[PBEsol ΔSCF on r2SCAN+rVV10 geometries] bare m-HfO2(001) surface, C atom (bonded to 3 H and Al; one of 2 alike) of intact adsorbed AlMe2Cl, coverage = 0.95/nm2 (remark: not checked against measurements; the surface is metastable, as it has a lower form; a bond of the surface opens): chemical shift of the carbon 1s binding energy relative to carbon bound to 3 H and Al in vapour-phase dimethylaluminium chloride = -1.53 eV